According to vdW-DF3-opt2, B19 PtMo (shear strain of +1.2% between the [010] and [001] directions) has a DOS within ~0.2 eV of E_F of 0.751 states/eV per atom, an average band velocity magnitude at E_F of 3.689 10⁵ m/s, an E_strain of 0.912 meV per atom and a shearing stress of 1.595 GPa.
At the DFT (PBEsol) level, InZnMg2 (Cmmm) (remark: doubtful) shows a DOS within ~0.2 eV of E_F of 0.327 states/eV per atom.
According to r2SCAN meta-GGA, YGe3 (Cmcm) has a DOS within ~0.2 eV of E_F of 0.292 states/eV per atom.
According to DFT-LDA, ordered Sn0.4Si0.6 (Imm2) (keeping the Ge2Si3 lattice) has a DOS within ~0.2 eV of E_F of 0.095 states/eV per atom.
According to HSE06 hybrid DFT, B2 FeCo has a DOS within ~0.2 eV of E_F of 0.141 states/eV per atom, a spin polarization around the Fermi energy of 76.64 % and a largest local magnetic moment (spin contribution) of 3.342 μB. Experimentally, it has an ordered moment of 3 μB (CuZn type, for Fe, ordered state).
At the HSE12s level, TlNi2Fe2 (R-3m) shows a DOS within ~0.2 eV of E_F of 0.379 states/eV per atom, a spin polarization around the Fermi energy of -37.21 % and a largest local magnetic moment (spin contribution) of 3.307 μB.
At the HSE06 hybrid DFT level, Mo3V2Ta (Cmmm) shows a DOS within ~0.2 eV of E_F of 0.582 states/eV per atom.
At the OFR2 level, Al2NiRuTi2 (P-6m2) shows a DOS within ~0.2 eV of E_F of 0.733 states/eV per atom.
According to r2SCAN meta-GGA, GaAg2Sr (R-3m) (uniaxial ε_[1-100] = +1.6%, ε_⊥ = 0) has a DOS within ~0.2 eV of E_F of 0.471 states/eV per atom, an average band velocity magnitude at E_F of 7.020 10⁵ m/s and an applied uniaxial stress (σ > 0 for tension) of 1.580 GPa.
At the optPBE-vdW level, Ir2NbZr2 (Immm) (keeping the Zr2NbCo2 lattice) shows a DOS within ~0.2 eV of E_F of 0.773 states/eV per atom.
According to WC, AgLaZnIn2 (I4mm) has a DOS within ~0.2 eV of E_F of 0.521 states/eV per atom.
According to DFT-LDA, Ta2CN (P3m1) (-3% isotropic strain within the (0001) plane) has a DOS within ~0.2 eV of E_F of 0.552 states/eV per atom and an average band velocity magnitude at E_F of 3.837 10⁵ m/s.
At the HSE06 hybrid DFT level, Cu3Ag5 (P4/mmm) ([110] axis strained uniaxially by +0.75%) shows a DOS within ~0.2 eV of E_F of 0.226 states/eV per atom, an E_strain of 0.288 meV per atom and an applied uniaxial stress (σ > 0 for tension) of 0.642 GPa.
According to r2SCAN meta-GGA, AlV (Cmmm) has a DOS within ~0.2 eV of E_F of 0.576 states/eV per atom, an average band velocity magnitude at E_F of 3.980 10⁵ m/s, a Voigt–Reuss–Hill shear modulus of 78.13 GPa, an aggregate Young's modulus Y (VRH) of 200.7 GPa, a Voigt-Reuss-Hill Poisson ratio ν_VRH of 0.284 and a polycrystalline longitudinal sound velocity of 7.498 km/s.
At the vdW-DF3-opt2 level, In5Hf (Cmmm) shows a DOS within ~0.2 eV of E_F of 0.578 states/eV per atom.
According to DFT-LDA, luzonite (Cu3AsS4) has a DOS within ~0.2 eV of E_F of 0.125 states/eV per atom.
At the HSE06 hybrid DFT level, OsV (Pm-3m) shows a DOS within ~0.2 eV of E_F of 1.023 states/eV per atom and an average band velocity magnitude at E_F of 4.892 10⁵ m/s.
At the HSE06 hybrid DFT level, Sn3AgAu4 (Pmm2) ([001] axis strained uniaxially by -1%) shows a DOS within ~0.2 eV of E_F of 0.341 states/eV per atom, an E_strain of 0.348 meV per atom and an applied uniaxial stress (σ > 0 for tension) of -0.507 GPa.
At the r2SCAN meta-GGA level, CuAuBa2 (R3m) ([1-100] axis strained uniaxially by +2.4%) shows a DOS within ~0.2 eV of E_F of 0.643 states/eV per atom, an average band velocity magnitude at E_F of 3.591 10⁵ m/s, an E_strain of 2.388 meV per atom and an applied uniaxial stress (σ > 0 for tension) of 0.833 GPa.
According to HSE06 hybrid DFT, PtGdZnGe2 (I-4m2) (keeping the MgGdPtGe2 lattice) has a DOS within ~0.2 eV of E_F of 0.171 states/eV per atom, a spin polarization around the Fermi energy of -8.47 % and a largest local magnetic moment (spin contribution) of 7.132 μB.
According to DFT-LDA, MoTaN2 (Cmc2_1) (keeping the TaNbN2 lattice) has a DOS within ~0.2 eV of E_F of 0.452 states/eV per atom.
At the TM level, GaNi2Co (P4/mmm) shows a DOS within ~0.2 eV of E_F of 0.754 states/eV per atom, an average band velocity magnitude at E_F of 2.318 10⁵ m/s, a spin polarization around the Fermi energy of -71.42 % and a largest local magnetic moment (spin contribution) of 1.568 μB.
At the AM05 level, Ru4V3Zr (P4/mmm) shows a DOS within ~0.2 eV of E_F of 1.190 states/eV per atom, a spin polarization around the Fermi energy of 29.04 % and a largest local magnetic moment (spin contribution) of 1.012 μB.
According to DFT-LDA, MoNb5 (Cmmm) ([010] axis strained uniaxially by -3.6%) has a DOS within ~0.2 eV of E_F of 1.108 states/eV per atom and an applied uniaxial stress (σ > 0 for tension) of -2.747 GPa.